[LAK on r2SCAN geometries] amorphous indium gallium zinc oxide with an atomic ratio of In:Ga:Zn = 3:1:1, O atom (bonded to 2 In and 2 Zn at 1.95 to 2.22 Å), melt-quench model no. 7, without defects (remark: such values missed their lab check; a learned potential made the glass; the sign means little, as η is near 1): ¹⁷O QCC (C_Q) = -2.27 MHz
[r²SCAN] a-InGaO (In:Ga = 2:1), O atom (bonded to 2 In and 1 Ga; 2.98 Å from the defect) at interstitial H (charge -1; as H on metal; nearest metals In at 1.9 Å, In at 2.3 Å, Ga at 3.0 Å, Ga at 3.1 Å and In at 3.2 Å) (remark: such values missed their lab check; a learned potential made the glass; usually not the lowest form at this charge; the sign means little, as η is near 1): ¹⁷O QCC (C_Q) = 5.15 MHz, η_Q = 0.94
[r2SCAN with semicore states] amorphous In-Ga oxide (In:Ga = 3:1), O atom (bonded to 4 In at 2.13 to 2.64 Å), defect-free, quenched sample 8 (remark: such values missed their lab check; a learned potential made the glass): ¹⁷O QCC (C_Q) = 4.23 MHz
[HSE06 on r2SCAN geometries] amorphous In-Ga-Zn oxide (In:Ga:Zn = 4:2:3), O atom (bonded to 2 In, 1 Ga and 1 Zn; to 1 In, 1 Ga and 1 Zn without the defect; 2.97 Å from the defect) at an O vacancy holding one H (charge -1; as H on metal; the missing O was bonded to 1 In, 1 Ga and 1 Zn; nearest metals Ga at 1.8 Å, Zn at 2.5 Å, In at 2.6 Å, Zn at 3.0 Å and In at 3.5 Å) (remark: such values missed their lab check; a learned potential made the glass; it may ionize in a larger cell; metals trap two of the electrons, and in HSE06 such forms are almost never as stable as charge +1): ¹⁷O QCC (C_Q) = 2.67 MHz
[r²SCAN] amorphous indium gallium zinc oxide with an atomic ratio of In:Ga:Zn = 1:4:1, O atom (bonded to 1 Ga and 2 Zn; 3.41 Å from the defect) at an O vacancy (charge 0; the missing O was bonded to 3 Ga; nearest metals Ga at 1.2 Å, Ga at 1.7 Å, Ga at 3.0 Å, Zn at 3.1 Å and Ga at 3.5 Å) (remark: such values missed their lab check; a learned potential made the glass): ¹⁷O QCC (C_Q) = -3.31 MHz, η_Q = 0.85
[r²SCAN] reduced-density amorphous InGaZnO4 (ρ = 5.53 g cm⁻³), O atom (bonded to 2 In and 2 Zn; 3.65 Å from the defect) at an O vacancy holding two H (charge 0; as two H on metals; the missing O was bonded to 3 In and 1 Ga; nearest metals Ga at 1.9 Å, In at 2.3 Å, In at 2.4 Å, In at 2.8 Å and Zn at 3.3 Å) (remark: such values missed their lab check; a learned potential made the glass; includes a lasting rearrangement of the glass): ¹⁷O QCC (C_Q) = -1.93 MHz, η_Q = 0.29
[HSE06 on r2SCAN geometries] amorphous In-Ga oxide (In:Ga = 1:2), O atom (bonded to 1 In and 2 Ga; 1.94 Å from the defect) at interstitial H (charge -1; as a hydroxyl; nearest metals Ga at 2.3 Å, In at 2.5 Å, In at 2.5 Å, In at 2.8 Å and Ga at 3.1 Å) (remark: such values missed their lab check; a learned potential made the glass; metals trap two of the electrons, and in HSE06 such forms are almost never as stable as charge +1; includes a lasting rearrangement of the glass): ¹⁷O QCC (C_Q) = 4.78 MHz
[HSE06 on r2SCAN geometries] a-GaZnO (Ga:Zn = 2:1), O atom (bonded to 2 Ga and 1 Zn; 3.59 Å from the defect) at an O vacancy (charge +2; the missing O was bonded to 2 Ga and 2 Zn; nearest metals Ga at 2.1 Å, Zn at 2.2 Å, Ga at 2.4 Å, Ga at 3.5 Å and Zn at 3.5 Å) (remark: such values missed their lab check; a learned potential made the glass; includes a lasting rearrangement of the glass): ¹⁷O QCC (C_Q) = 5.47 MHz